Computed values

According to harmonic transition-state theory on RPBE//rev-vdW-DF2, the reaction Al(C2H5)(EtCp)* → Al(C2H5)* + (EtCp)* on Al-terminated RuAl(100) has a log10 of the forward rate constant in s⁻¹ at 200 °C of 9.0, a log10 of the forward rate constant in s⁻¹ at 300 °C of 9.9, a log10 of the forward rate constant in s⁻¹ at 400 °C of 10.5 and a log10 of the backward rate constant in site⁻¹ s⁻¹ at 300 °C and unit coverages of 9.1.

According to harmonic transition-state theory on RPBE//rev-vdW-DF2, the bond-breaking step that turns adsorbed SiFI2 into adsorbed SiI2 plus fluorine adatom on Co/Si-terminated CoSi(100) has a log10 of the forward rate constant in s⁻¹ at 200 °C of -4.8, a log10 of the forward rate constant in s⁻¹ at 300 °C of -1.7, a log10 of the forward rate constant in s⁻¹ at 400 °C of 0.5 and a log10 of the backward rate constant in site⁻¹ s⁻¹ at 300 °C and unit coverages of -0.2.

At the harmonic transition-state theory on RPBE//rev-vdW-DF2 level, the reaction Al(N(CH3)2)I* → AlI* + N(CH3)2* on Al/Sc-terminated Al3Sc(111) shows a log10 of the forward rate constant in s⁻¹ at 200 °C of 7.8, a log10 of the forward rate constant in s⁻¹ at 300 °C of 8.8, a log10 of the forward rate constant in s⁻¹ at 400 °C of 9.5 and a log10 of the backward rate constant in site⁻¹ s⁻¹ at 300 °C and unit coverages of 10.8.

According to harmonic transition-state theory on r²SCAN+rVV10//rev-vdW-DF2, scission of SiCl3I* into SiCl2I* and Cl* on the (100) face of the δ phase of Ni2Si terminated by Ni (axes b < a < c) (remark: the same calculation in rev-vdW-DF2 missed its lab check on barriers; the saddle is mainly another motion than the bond's breaking) has a log10 of the forward rate constant in s⁻¹ at 200 °C of 8.8, a log10 of the forward rate constant in s⁻¹ at 300 °C of 9.5, a log10 of the forward rate constant in s⁻¹ at 400 °C of 9.9 and a log10 of the reactive sticking probability at 300 °C of 0.0.